Task: estimate the HSE06 result for a Ge-on-Sb substitution (Ge_Sb) in FrMnSb [P4/nmm] (on 1 of 8 sublattice sites).
Answer: energy of substitution 1.8 eV

Task: estimate the r2SCAN result for Cs2Y2S3Te [P3m1].
Answer: hole conductivity effective mass (directional harmonic mean) 0.500 mₑ

Q: What does HSE06 give for a neutral Hg vacancy (site 1 of 2) in Hg2Zn5S6Te [R3m] (42-atom cell)?
A: The theoretical widest gap in the density of states around EF is 1.282 eV, the theoretical energy of the lowest unoccupied state relative to the highest occupied state is 0.000 eV and the largest single-site spin moment (m_max) is 0.107 Bohr magnetons.

Q: What does r2SCAN give for a Si-on-vanadium substitution (Si_V) in VRh3 [Pm-3m] (on 1 of 8 sublattice sites)?
A: The energy of substitution is -0.1 eV.

Q: What does HSE06 give for Mg7BeC16 [Immm] (two widely spaced dopants)?
A: The a is 9.787 Å, the b lattice parameter is 10.85 Å, the c is 11.16 Å and the d_min(Be–Be) is 5.427 Å.

Q: What does LDA give for the (0001) surface of In2Te3 [R-3c] (10.0 Å film) (remark: doubtful: it includes the strain energy of another functional's geometry)?
A: The surface energy σ is 0.1 J/m2.

Q: What does PBEsol give for a Pb-on-Ag substitution (Pb_Ag) in Ba2AgZn4Al3 [P-4m2] (on 1 of 4 sublattice sites)?
A: The DOS within ~0.4 eV of EF is 0.535 states/eV per atom.

Task: estimate the r2SCAN result for a (10-10) slab of Sc2Rh4ZnSn [R-3m] (film 6.4 angstroms in thickness).
Answer: surface energy σ 1.9 J/m2